DFT results

crystal; symmetry; system; expt.; method; remark; result
V₂Co₃; I4/mmm, tetragonal; P = 4 GPa; -; PBEsol+SOC; -; "DOS within ~0.2 eV of E_F 1.004 states/eV per atom; maximum local spin moment 1.132 μB; maximum absolute site-resolved orbital moment m_orb 0.049 μB"
CsRbHgTe; F4̄3m, cubic; -; -; GGA-PBEsol; -; "single-crystal elastic constant C44 10.66 GPa; median energy of optical excitations 2.976 eV; Poisson's ratio (Voigt–Reuss–Hill average) 0.282; v_L (polycrystal) 2.087 km/s; aggregate shear-wave velocity V_S 1.150 km/s; elastic Debye temperature θ_D 111.1 K"
Sb2OSe2; Cmc21; -; -; DFT-LDA; doubtful: the gap is so narrow that the bands may be inverted; conduction-band effective mass 0.19 m0
Ge₅S₄Te; R3̄m, rhombohedral; -; -; r2SCAN+rVV10; -; cell volume per atom 20.7 Å3/atom
CsKNb₂O₆; R3m, rhombohedral; -; -; r2SCAN+D3(BJ)-ATM; doubtful; hole effective mass (harmonic mean over directions) 1.940 m0
Mg₂AgGaSe₄; I4̄2m, tetragonal; -; -; r²SCAN; -; "lowest ω_opt(Γ) (< 0 if imaginary) 46.95 cm⁻¹; average ε_∞ 5.526; isotropically averaged refractive index n(λ → ∞) 2.351; double refraction (n_e − n_o) -0.060"
GaScIn₂N₄; C2/m, monoclinic; -; -; DD-r2SCANH; -; calculated band-gap energy 2.08 eV
Al₅P₃BiSb; R3m, rhombohedral; -; -; HSE; -; calculated band-gap energy 0.26 eV
MgLuPt2Al2; P-3m1; on the lattice of MgLaPt2Al2; -; GGA-PBEsol; -; "DOS within ~0.2 eV of E_F 0.489 states/eV per atom; intraband plasma frequency ω_p (isotropic average) 5.675 eV; free-carrier plasma energy in the ab plane 5.939 eV; free-carrier plasma energy in the c direction 5.105 eV; direction-averaged ρλ 11.34 10⁻¹⁶ Ω m²; ρλ perpendicular to the c-axis 10.77 10⁻¹⁶ Ω m²"
KTlGeCl₅Br; Imm2, orthorhombic; -; -; r²SCAN; -; "density ρ 3.904 g cm⁻³; average nearest-neighbour interatomic distance 2.590 Å; a 6.976 Å; cell length b 6.995 Å; length of lattice vector c 9.994 Å; mean distance between the potassium site and the 12 closest atoms 3.510 Å"
CuNi₄AlP; P4/mmm, tetragonal; with the lattice vectors of PdNi₄AlP; -; r²SCAN; -; bulk resistivity at room temperature 9.4 μΩ cm
lanthanum aluminum germanide (LaAlGe); P6̄m2, hexagonal; -; -; r²SCAN; -; DOS within ~0.2 eV of E_F 0.218 states/eV per atom
Ti₃Mo₂Cu; P4/mmm, tetragonal; -; -; optB88-vdW; -; heat of formation -0.13 eV per atom
Pd₄AgGaP; P4/mmm, tetragonal; -; -; HSE; -; lowest ω_opt(Γ) (< 0 if imaginary) 71.48 cm⁻¹
Ag₅Se; P6̄2m, hexagonal; -; -; MS2; doubtful: it includes the strain energy of another functional's geometry; heat of formation 0.05 eV per atom
Ga6P2As3Sb; P-4m2; -; -; DFT-LDA; -; lowest ω_opt(Γ) (< 0 if imaginary) 41.66 cm⁻¹
CuCNSe; P6₃mc, hexagonal; -; -; PET-OMat-S (machine-learned potential); -; bulk elastic modulus 41 GPa
ZrTiPd; P4/nmm; -; -; r2SCAN-L; -; heat of formation -0.42 eV per atom
CdRhNiIn; F4̄3m, cubic; -; -; DFT-LDA; -; "DOS within ~0.2 eV of E_F 0.589 states/eV per atom; average Fermi velocity 4.717 10⁵ m/s"
IrPdCuGa; F4̄3m, cubic; -; -; r²SCAN; -; calculated band-gap energy 0.00 eV
InGa₃As₄; Pmm2, orthorhombic; (010) in-plane biaxial strain of -1%; -; r²SCAN; -; lowest ω_opt(Γ) (< 0 if imaginary) 57.89 cm⁻¹
CaFe₂Si₂; I4/mmm, tetragonal; uniaxially strained by +1% along [100]; -; HSE12; -; calculated band-gap energy 0.00 eV
Ba₂YAg₅S₆; C2/m, monoclinic; (010) in-plane biaxial strain of -0.5%; -; GAM; -; calculated lowest direct bandgap 1.757 eV
Ni₂Al₃; P6₃/mmc, hexagonal; -; Ni2Al3 (P-3m1): density 4.9 g/cm³; r²SCAN; -; "density ρ 4.537 g cm⁻³; average nearest-neighbour interatomic distance 2.384 Å; a 3.914 Å; length of lattice vector c 10.95 Å; mean radius of the first coordination shell around the aluminum site 2.558 Å"